compound & symmetry & system & method & remark & result \\
\hline
the gas-phase ion-pair formation e⁻ + MoBr2(CO)4 → MoBr(CO)4⁺ + Br⁻ + e⁻ & - & - & r2SCAN-D4//ωB97X-D3(BJ) & not checked against measurements; a ground state's spin is unsure & thermochemical threshold E$_{th}$(0 K) 7.19 eV \\
the intermediate in the aqueous oxidation of the In-As bond of In(OH)2(H2O)-AsH2 (a cluster model of InAs) by Br2 & - & 3 further explicit waters, etchant at 1 mol/L, multistep oxidation; at this point: with the bond whole and no new group other than water on the metal after the oxidant has split & B3LYP-D4/C-PCM & - & length of the In–As bond to the leaving group 2.931 Å \\
monoclinic HfO2 & P21/c & Mg on Hf's site next to a vacancy of O, charge -1, spin 1/2, on the O site with 3 Hf at a mean 2.08 Å, about C1 symmetry, nucleus: O with 3 Hf at 2.08 to 2.21 Å and 1 Mg at 2.33 Å, 4.43 Å from the atom with the most spin & HSE & - & isotropic ¹⁷O HFCC -14.1 MHz; ¹⁷O axial hyperfine parameter b with A∥ = a + 2b -4.04 MHz; ¹⁷O quadrupole coupling constant 1.51 MHz; η 0.29; integrated spin magnetization in the atom's Voronoi volume 0.050 electrons; s contribution to the site's PAW-sphere spin magnetisation 0.002 electrons \\
ZnEt2 adsorbed on amorphous Si2N2O with 1.7 NH2, 3.4 OH and 3.4 NH per nm² & - & coverage 0.85 per nm², intact & r2SCAN+rVV10 & one small patch, and a learned potential made the glass; the surface is metastable, as it has a lower form & minimum nonbonded Zn(ads)···N(surf) distance 2.67 Å; largest-magnitude change in Zn-C bond length on adsorption (signed) 0.024 Å \\
gaseous IrCp⁻ & - & quartet, anion of: (cyclopentadienyl)iridium & r2SCAN-D4//ωB97X-D3(BJ) & - & ΔE$_{el}$(quartet → doublet) 0.48 eV \\
charge-compensated Pb-doped tetragonal ZrO$_{2}$ (P42/nmc) with Pb on 3.12% of cation sites and vacancies on 1.56% of O sites & - & stress-free, Zr$_{31}$PbO$_{63}$ SQS supercell, one configuration & GGA-PBEsol & not checked against measurements & average ion-clamped dielectric constant ε$_{∞}$ 5.64 \\
elementary step H$_{2}$O(ads) + I(ads) → HI(ads) + OH(ads) on tetragonal MoSi$_{2}$(112) with Si termination & - & - & harmonic transition-state theory on r2SCAN+rVV10//rev-vdW-DF2 & the same calculation in rev-vdW-DF2 missed its lab check on barriers & log10 of the forward rate coefficient in s⁻¹ per surface site at 200 °C, for unit coverages of the reactants 9.1; log10 of the forward rate coefficient in s⁻¹ per surface site at 300 °C, for unit coverages of the reactants 9.6; log10 of the forward rate coefficient in s⁻¹ per surface site at 400 °C, for unit coverages of the reactants 10.0; log₁₀(k_−1/s⁻¹), reverse step, per site with θ = 1 for each reacting adsorbate, T = 300 °C 12.3 \\
(2×1)-reconstructed Si(100) surface with one Si–OH and one Si–H per dimer, all Si–OH on the same side of the row & - & O atom (in CO2; bonded to C) of reacted CO2 (inserted into a surface Si-Si bond), surface coverage 0.85 nm⁻² & PBEsol ΔSCF on r2SCAN+rVV10 geometries & not checked against measurements; other products may be lower; less sure, as electrons probably drifted into a level that the hole pulls down & O 1s binding energy shift relative to O bonded to C in gas-phase CO$_{2}$ -5.44 eV \\
amorphous WO$_{3}$ with 4.1 OH/nm² (model of the native oxide on W) & - & reaction O-H* + HfCp(OMe)3 → O-Hf(C5H5)(OMe)2* + MeOH (HfCp(OMe)3 = (cyclopentadienyl)trimethoxohafnium), supercell area 1.46 nm², p$_{gas}$ = 10 Pa & transition-state theory on r2SCAN+rVV10 & this method missed its lab check on sticking probabilities; a structure isn't fully relaxed; an upper limit; no saddle was found; one patch of a glass that a learned potential made; the adsorbed molecule has a nearly broken bond & log10(net TOF / s⁻¹) at 150 °C, without competing reactions 4.1; log10(net TOF / s⁻¹) at 250 °C, without competing reactions 4.1; log10(net TOF / s⁻¹) at 350 °C, without competing reactions 4.1; log10(net TOF / s⁻¹) at 450 °C, without competing reactions 4.0 \\
e + SnClI → I + SnCl+ + 2e (dissociative ionization, gas phase) & - & - & B2GP-PLYP-D3(BJ)//ωB97X-D3(BJ) & not checked against measurements & thermochemical threshold E$_{th}$(0 K) 9.90 eV \\
amorphous SiO$_{2}$ with 4.1 OH groups/nm² & - & C atom (in a molecule with no bond to the surface; bonded to 3 H and Si; one of 2 alike) of intact adsorbed SiMe2(NMe2)2, surface coverage 0.69 nm⁻² & r2SCAN ΔSCF on r2SCAN+rVV10 geometries & not checked against measurements; one small patch, and a learned potential made the glass; the surface is metastable, as it has a lower form & carbon 1s core-level shift (CLS) vs. the C atom with 3 H and one Si as nearest neighbours in the free SiMe2(NMe2)2 molecule 0.73 eV; initial-state component of the C 1s chemical shift with respect to C with one Si and 3 H neighbours in bis(dimethylamino)dimethylsilane vapour 1.19 eV; C 1s final-state shift referenced to C bonded to 3 H and Si in the free Me2Si(NMe2)2 molecule -0.46 eV \\
anatase-phase TiO$_{2}$ with 1 Ti replaced by Ca and 2 O replaced by F in a cell of 8 formula units & - & most stable configuration found, cell and ions fully relaxed, P$\bar{4}$2m symmetry, ideal anatase axes (a ≤ b) & LDA & not checked against measurements & cell length a 3.751 Å; b 3.751 Å; c-axis lattice constant 10.201 Å; V/f.u. 35.89 Å^3 \\
nucleophilic cleavage of the Si–O bond of Si(OH)$_{3}$–OZr(OH)$_{3}$, a molecular model of zirconium silicate, by the F⁻ ion in water & - & extra explicit waters: 3, etchant: 1 M, mechanism: associative & PBE0-D3(BJ)/SMD//B3LYP-D4 & this method missed its lab check; includes the metal's uptake of water; the metal may hold too few waters; forms with a further bridge, which can be much lower, were left out & relative Gibbs energy of the pre-reactive complex (25 °C, separated reactants as zero) -31.5 kJ/mol; free energy of the Si–F bond-forming transition state TS1 relative to the isolated reactants at 25 °C 45.5 kJ/mol; Gibbs free energy of the intermediate (adduct) relative to the separated reactants at 25 °C 8.9 kJ/mol; Gibbs free energy change ΔG on going from the separated reactants to the second TS (Si–O scission) at 25 °C 30.1 kJ/mol; relative Gibbs energy of the post-reaction complex (25 °C, separated reactants as zero) -0.2 kJ/mol \\
4H-SiC & - & point defect P$_{\mathrm{Si}}$, 4H phase, silicon k position, q = +1, 1×10²⁶ defects/m³, 300 K, relaxation-time approx., no scattering by free electrons or holes & HSE06 (partly with r2SCAN force constants) + T-matrix and Boltzmann transport & the same calculation in r2SCAN missed its lab check on dopants that give free carriers; the defect's scattering is probably a little low & frequency up to which the spectral thermal conductivity integrates to 50% of κ$_{lat}$ 4.8 THz; MFP below which phonons contribute 50% of the lattice thermal conductivity 1000 nm \\
bare C54-phase TiSi$_{2}$(001) & - & reaction Mo(MeCp)(CO)2(NO) → O* + C8H7MoNO2* (Mo(MeCp)(CO)2(NO) = dicarbonyl(methylcyclopentadienyl)(nitrosyl)molybdenum), lateral cell area: 1.57 nm² & r2SCAN+rVV10 & other bonds change too; the slab has a lower form & net Bader charge of the reacting Ti atom at the TS 1.37 e; net Bader charge of the reacting Si atom at the TS 0.27 e; net Bader charge of the reacting N atom at the TS -1.23 e; net Bader charge of the reacting O atom at the TS -1.13 e \\
Pt & Fm$\bar{3}$m, #225 & Li substituting for Pt at the (111) coherent twin boundary & PBEsol on r2SCAN geometries & not checked against measurements & E$_{seg}$ at the site nearest the fault plane, negative for binding 0.033 eV; ΔE$_{seg}$ (most favorable site near the fault, negative = segregation favored) -0.023 eV \\